Computed values

Task: estimate the r2SCAN + one-dimensional multiphonon theory with HSE06 coupling result for a titanium atom occupying a hafnium lattice site in HfO₂ (space group Pca2₁) (net spin 0 μB at charge 0 and 1 μB at charge -1) (remark: depends on where the coupling is taken; such values missed their lab check badly, and real capture can be far faster).
Answer: σn(T = 300 K) for direct multiphonon capture of an electron at a defect of charge 0 8.2e-16 cm²